Q: What does HSE06 give for elpasolite Cs₂NaLaF₆ (space group Fm-3m)?
A: The calculated minimum vertical gap between the valence and conduction bands is 8.98 eV and the calculated electronic band gap Eg with SOC included is 8.72 eV.

Q: What does r2SCAN shifted to the HSE06 gap give for orthorhombic Hf1 Pd3 Rb2 S6 (space group Fmmm)?
A: The long-wavelength limit of the optical refractive index n∞ is 2.50, the ε∞ is 6.25, the index of refraction at 589 nm is 2.77, the birefringence in the long-wavelength limit is 0.196, the refractive-index anisotropy at 589 nm is 0.320 and the photon energy at which the direct absorption coefficient reaches 1 μm⁻¹ is 2.71 eV.

Task: estimate the r2SCAN result for monoclinic Ag1 Sc1 Se3 Sr1 (space group P2₁/m).
Answer: bulk modulus B 50 GPa

Task: estimate the r2SCAN result for CaPdUO6 (space group P-31c).
Answer: Ca-site Vzz -1.03 ×10²¹ V/m², (Vxx − Vyy)/Vzz at the Ca site 0.00, absolute value of the nuclear quadrupole coupling constant of calcium 1.02 MHz, position of the highest-frequency peak in the calcium NQR spectrum 0.219 MHz, U-site Vzz 39.5 ×10²¹ V/m² and (Vxx − Vyy)/Vzz at the U site 0.00